{"compound": "monoclinic S₃O₄Br₆", "space_group": "C2", "method": "DFT-HSE06", "calculated band gap [eV]": 3.3}
{"compound": "orthorhombic cesium thiocyanate", "space_group": "Pnma", "method": "DFT-HSE06", "calculated band gap [eV]": 5.5}
{"compound": "rhombohedral Cd₂ZrSnO₆", "space_group": "R3", "method": "DFT-HSE06", "calculated band gap [eV]": 3.7}
{"compound": "orthorhombic RbTaSe₃", "space_group": "Cmc2₁", "method": "HSEsol", "calculated band gap [eV]": 0.3}
{"compound": "orthorhombic RbOH·H₂O", "space_group": "Cmc2₁", "method": "DFT-HSE06", "calculated band gap [eV]": 6.1}
{"compound": "tetragonal TiIF₃", "space_group": "P4/nmm", "method": "DFT-HSE06", "calculated band gap [eV]": 0.9}
{"compound": "trigonal Na₃LaBi₂", "space_group": "P3̄m1", "method": "r2SCAN+rVV10", "calculated band gap [eV]": 0.8}
{"compound": "orthorhombic CsMnO₂", "space_group": "Pnma", "method": "DFT-HSE06", "calculated band gap [eV]": 0.3}